DFT results

formula; space group; method; result
tetragonal Sr2Pt4AuSn3 intermetallic; P-4m2; r²SCAN; resistivity times mean free path along worst axis 28.4 ×10⁻¹⁶ Ω m²
rhombohedral thulium plutonium oxide Tm6PuO12; R-3; r2SCAN shifted to the HSE06 gap; "refractive index at long wavelengths 2.01; electronic permittivity 4.03; refractive index at 589 nm 2.06; birefringence at long wavelengths 0.061; birefringence at 589 nm 0.068; onset of direct absorption at 1 per μm 3.49 eV"
tetragonal MgIn4 intermetallic; I4/m; r²SCAN; elastic constant (C16) -1.7 GPa
monoclinic europium gallium bromide EuGa2Br8; C2/m; HSE06; calculated band gap 2.57 eV
La3Pd4Si2; C2/m; r²SCAN; "plasma frequency 2.91 eV; rms Fermi velocity 3.39 ×10⁵ m/s; resistivity times mean free path 23.4 ×10⁻¹⁶ Ω m²; lowest plasma frequency 1.71 eV; highest plasma frequency 3.46 eV; resistivity times mean free path along best axis 17.0 ×10⁻¹⁶ Ω m²"
orthorhombic MgZnAl intermetallic; Imma; r²SCAN; "colour CIELAB (L*) 92; colour CIELAB (a*) 1; colour CIELAB (b*) -1; colour CIELAB (C*) 2"
orthorhombic zinc palladium platinum oxide ZnPdPt2O6; Cmmm; r2SCAN with spin–orbit coupling; "valence spin splitting 0.00 meV; valence spin splitting coefficient α 0.00 eV Å; conduction spin splitting 0.00 meV; conduction spin splitting coefficient α 0.00 eV Å"
trigonal lead gadolinium bromide PbGd2Br2; P-3m1; r2SCAN+rVV10; distance to the next valence band of its spin 0.00 eV
orthorhombic Mg3Se2S; Immm; r²SCAN; "elastic constant (C11) 139 GPa; elastic constant (C12) 39.1 GPa; elastic constant (C13) 33.2 GPa; elastic constant (C22) 131 GPa; elastic constant (C23) 39.4 GPa; elastic constant (C33) 137 GPa"
monoclinic copper zinc silicide Cu8Zn2Si; C2/m; r²SCAN; "field gradient Vzz (Zn) -0.63 ×10²¹ V/m²; field gradient's asymmetry (Zn) 0.40; quadrupole coupling size (Zn) 1.85 MHz; highest NQR line (Zn) 0.540 MHz; field gradient Vzz (Si) 0.40 ×10²¹ V/m²; field gradient's asymmetry (Si) 0.44"
BeCdSi2As4; I-4; r²SCAN; "electron mass (in the ab plane) 0.35 m_e; electron mass (along c) 0.33 m_e"
monoclinic sodium yttrium osmium oxide Na2YOsO6; P21/c; r²SCAN; "states at the Fermi level per eV per atom of its element (Y 4d) 0.22; states at the Fermi level per eV per atom of its element (Os 5d) 1.50; states at the Fermi level per eV per atom of its element (O 2p) 0.23"
tetragonal manganese chromium niobium oxide MnCrNbO6; P42nm; r2SCAN+U; "electrons per atom (filled shells, Mn 3d) 4.7; band centre from the valence band top (filled shells, Mn 3d) -4.56 eV; electrons per atom (filled shells, Cr 3d) 4.0; band centre from the valence band top (filled shells, Cr 3d) -2.22 eV; electrons per atom (filled shells, Nb 4d) 2.5; band centre from the valence band top (filled shells, Nb 4d) -4.58 eV"
triclinic C12H24CdN10O10; P-1; r2SCAN+rVV10; "shear modulus 9.0 GPa; Young's modulus 23.6 GPa; Poisson ratio 0.31; density 1.94 g/cm³; hydrostatic bulk modulus 15.8 GPa; universal anisotropy index 6.1"
orthorhombic molybdenum rhodium phosphide MoRhP; Pnma; r²SCAN; states at the Fermi level 0.34 per eV per atom
monoclinic yttrium aluminum selenide YAlSe3; Pm; r2SCAN+rVV10; bulk modulus 24 GPa